{"formula": "4H-Ag", "sg": "P6_3/mmc, No. 194", "case": "W at a substitutional site (W_Ag) (site 1 of 2), 1 of 36 replaced", "xc": "r²SCAN", "average nearest-neighbor distance at the 12-coordinate dopant site [angstrom]": 2.871, "relative change in mean atomic volume [%]": -0.233}
{"formula": "bcc V", "case": "(111) surface plane, thickness t = 3.4 Å", "xc": "r²SCAN", "density of states within about 0.2 eV of the Fermi energy [states/eV per atom]": 0.926}